DFT results

optB88-vdW predicts that zinc-blende Si$_{0.5}$Ge$_{0.5}$ (remark: doubtful: it includes the strain energy of another functional's geometry) has an E$_{form}$ of 0.05 eV atom⁻¹.
DFT (PBEsol) predicts that BeSc2P2S (space group P-6m2) has an E$_{form}$ of -0.93 eV atom⁻¹.
DFT (PBE) gives cubic ScRuGe$_{2}$ (scandium ruthenium germanide) (space group Fm-3m, #225) an E$_{form}$ of -0.39 eV atom⁻¹.
r2SCAN+D3(BJ)-ATM predicts that tetragonal TiVO$_{4}$ (titanium vanadium oxide) (space group I-4m2, #119) (started as F222) (remark: doubtful: it includes the strain energy of another functional's geometry) has an E$_{form}$ of -2.93 eV atom⁻¹.
vdW-DF-cx predicts that GeSi5N8 (space group Pm) (remark: doubtful: it includes the strain energy of another functional's geometry) has an E$_{form}$ of -1.06 eV atom⁻¹.
SCAN predicts that TiMo2Si6 (space group C222) (remark: doubtful: it includes the strain energy of another functional's geometry) has an E$_{form}$ of -0.45 eV atom⁻¹.
DFT (PBEsol) predicts that orthorhombic SnGeSi$_{2}$O$_{8}$ (space group Pmmm, #47) has an E$_{form}$ of -2.09 eV atom⁻¹.
PBE+D3 gives monoclinic Hg$_{2}$ZnSe$_{3}$ (mercury zinc selenide) (space group C2, #5) (remark: doubtful: it includes the strain energy of another functional's geometry) an E$_{form}$ of -0.32 eV atom⁻¹.
PBE+U gives monoclinic Ni$_{3}$NaO$_{2}$F$_{6}$ (space group P2$_{1}$/c, #14) an E$_{form}$ of -1.84 eV atom⁻¹.
DFT (PBE) predicts that rhombohedral ScInAl$_{2}$O$_{6}$ (scandium indium aluminum oxide) (space group R3, #146) (remark: doubtful: it includes the strain energy of another functional's geometry) has an E$_{form}$ of -2.69 eV atom⁻¹.
r2SCAN+rVV10 gives Ge2Y2Te5 (space group P-3m1) an E$_{form}$ of -0.88 eV atom⁻¹.
LAK gives monoclinic Sn$_{5}$Si$_{2}$C$_{3}$ (space group Cm, #8) (remark: doubtful: it includes the strain energy of another functional's geometry) an E$_{form}$ of 0.90 eV atom⁻¹.
DFT (PBE) predicts that tetragonal Sr$_{2}$ZrRuO$_{6}$ (strontium zirconium ruthenium oxide) (space group I4/m, #87) (remark: doubtful: it includes the strain energy of another functional's geometry) has an E$_{form}$ of -2.62 eV atom⁻¹.
DFT (PBE) gives tetragonal HfWN$_{2}$ (hafnium tungsten nitride) (space group P4/mmm, #123) an E$_{form}$ of -0.76 eV atom⁻¹.
r2SCAN meta-GGA gives tetragonal K$_{2}$AuInI$_{6}$ (potassium gold indium iodide) (space group P4/mmm, #123) (remark: doubtful: it includes the strain energy of another functional's geometry) an E$_{form}$ of -0.99 eV atom⁻¹.
DFT (PBEsol) predicts that HgHfCO (space group P3m1) has an E$_{form}$ of -0.59 eV atom⁻¹.
PET-MAD-S 1.6 (machine-learned potential) gives Lu6ZnPbC2 (space group P4/mmm) an E$_{form}$ of -0.60 eV atom⁻¹.
DFT (PBE) predicts that tetragonal ordered Nb$_{0.75}$Ta$_{0.25}$Co$_{3}$ (space group P4/mmm, #123) has an E$_{form}$ of -0.19 eV atom⁻¹.
PET-OMat-S (machine-learned potential) predicts that trigonal AuGaSe$_{2}$ (gold gallium selenide) (space group P-3m1, #164) has an E$_{form}$ of -0.09 eV atom⁻¹.
PET-MAD-S 1.6 (machine-learned potential) gives Zn6PAs3 (space group R-3m) an E$_{form}$ of -0.07 eV atom⁻¹.
DFT-LDA gives In2GaAs3 (space group P3m1) (P3m1 order with 17% unlike pairs) an E$_{form}$ of -0.21 eV atom⁻¹.
DFT (PBEsol) gives OsCoNiSi6 (space group P3m1) an E$_{form}$ of -0.42 eV atom⁻¹.
DFT-LDA gives tetragonal SrSnO3 (space group I4/mcm) (remark: doubtful: it includes the strain energy of another functional's geometry) an E$_{form}$ of -2.57 eV atom⁻¹.
optB88-vdW predicts that orthorhombic LiCrNbO$_{4}$ (lithium chromium niobium oxide) (space group Imma, #74) (remark: doubtful: it includes the strain energy of another functional's geometry) has an E$_{form}$ of -2.41 eV atom⁻¹.